Calculated properties

## FeGe4P4 (P1)
r²SCAN results
mean Bader basin volume (Fe): 11.6 Å³
mean Bader basin volume (Ge): 16.1 Å³
mean Bader basin volume (P): 20.0 Å³

## Cs2NpBr5Cl (I4mm, tetragonal)
r2SCAN+U results
field gradient Vzz (Cs): 0.79 ×10²¹ V/m²
field gradient's asymmetry (Cs): 0.05
quadrupole coupling size (Cs): 0.066 MHz
highest NQR line (Cs): 0.014 MHz
field gradient Vzz (Cl): 3.23 ×10²¹ V/m²
field gradient's asymmetry (Cl): 0.00

## Mg2NiP (Amm2, orthorhombic)
r²SCAN results
interband ε2 (0.5 eV): 9.1
interband ε2 (0.75 eV): 41
interband ε2 (1 eV): 39
interband ε2 (1.25 eV): 22
interband ε2 (1.5 eV): 17
interband ε2 (2 eV): 11

## RbLuGeSe3 (P21/m, monoclinic)
r2SCAN+rVV10 results
energy above hull: 5 meV/atom
cohesive energy: 4.32 eV/atom
density: 5.35 g/cm³

## Na2Ni(SeO3)2 (P-3)
r2SCAN+U shifted to the HSE06 gap results
onset of direct absorption at 1 per μm: 5.38 eV
calculated onset above band gap: 0.29 eV
onset of direct absorption at 10 per μm: 6.11 eV
direct absorption at 589 nm: 0.00 per μm
efficiency of an ideal solar cell 0.5 μm thick by direct absorption: 0.0 %

## Ca3(AsO4)2 (C2/m)
r²SCAN results
electrons per atom (filled shells, As 4s): 0.5
band centre from the valence band top (filled shells, As 4s): -7.95 eV
electrons per atom (filled shells, As 4p): 1.2
band centre from the valence band top (filled shells, As 4p): -4.42 eV
electrons per atom (filled shells, O 2p): 5.1
band centre from the valence band top (filled shells, O 2p): -2.07 eV

## C6H8FeN8O2S2 (C2/c, monoclinic)
r2SCAN+rVV10 results
mean Bader charge (Fe): 1.55 e
mean Bader charge (C): 0.89 e
mean Bader charge (O): -1.25 e
mean Bader charge (N): -1.00 e
mean Bader charge (H): 0.41 e
mean Bader charge (S): 0.14 e

## LaYbO3 (Pnma)
r²SCAN results
effective density of valence states at 300 K: 4e+19 per cm³
distance to the next valence band of its spin: 0.09 eV
distance to the valence top of the other spin: 0.55 eV

## Mg2Ga2Al3 (C2/m, monoclinic)
r²SCAN results
quadrupole coupling size (Ga): 9.86 MHz
highest NQR line (Ga): 5.26 MHz

## ScTiRh2 (P4/mmm, tetragonal)
r²SCAN results
nearest neighbours (Ti–Rh): 2.66 Å
nearest neighbours (Sc–Rh): 2.82 Å

## C9H10F6O5 (P21)
r2SCAN+rVV10 results
distance to the next valence band: 0.00 eV

## rocksalt EuTe
r2SCAN+rVV10 results
bulk modulus: 38 GPa
experimental value: bulk modulus 40 GPa

## LiCoAs (P4/nmm, tetragonal)
r²SCAN results
states at the Fermi level: 0.54 per eV per atom

## BiGa2CrO6 (C2/c, monoclinic)
r2SCAN+U results
hole mass (along b): 4.7 m_e
hole mass (at 18° from the normal to the bc plane): 7.6 m_e
hole mass (at 18° from c): 11 m_e

## SrPdF4 (Fddd, orthorhombic)
r²SCAN results
volume: 15.1 Å³ per atom

## Nb4WMo (Cmmm)
r²SCAN results
shear modulus: 48.7 GPa
Young's modulus: 135 GPa
Poisson ratio: 0.39
density: 10.5 g/cm³
hydrostatic bulk modulus: 207 GPa
universal anisotropy index: 1.4